DFT results

At the r²SCAN+rVV10 level, K2PtAs2 (space group Cmcm) shows a vibrational free energy (50 K) of 21 meV/atom, a vibrational free energy (100 K) of 14 meV/atom, a vibrational free energy (200 K) of -14 meV/atom, a vibrational free energy (298 K) of -53 meV/atom, a vibrational free energy (600 K) of -217 meV/atom and a vibrational free energy (1000 K) of -495 meV/atom.
According to r²SCAN+U, TaInMn2O6 (space group R3) has a rms displacement along one axis at 0 K (Mn) of 0.044 Å, a rms displacement along one axis at 0 K (In) of 0.032 Å, a rms displacement along one axis at 0 K (Ta) of 0.027 Å and a rms displacement along one axis at 0 K (O) of 0.056 Å.
According to r²SCAN with spin–orbit coupling, hole carriers in Ti3Mg2O8 (space group P63mc) (remark: The holes are so heavy that they may hop rather than move in bands, which the calculation assumes) has a highest power factor over relaxation time (300 K) of 24 ×10¹⁰ W/(m K² s), a highest power factor over relaxation time (600 K) of 26 ×10¹⁰ W/(m K² s) and a highest power factor over relaxation time (900 K) of 25 ×10¹⁰ W/(m K² s).
According to r²SCAN with spin–orbit coupling, conduction electrons in P2TeO6F2 (space group P-3) (remark: The electrons are so heavy that they may hop rather than move in bands, which the calculation assumes) has a Seebeck coefficient at 300 K (doping 1e+18 per cm³) of -716 μV/K, a Seebeck coefficient at 300 K (doping 1e+19 per cm³) of -518 μV/K, a Seebeck coefficient at 300 K (doping 1e+20 per cm³) of -321 μV/K and a Seebeck coefficient at 300 K (doping 1e+21 per cm³) of -135 μV/K.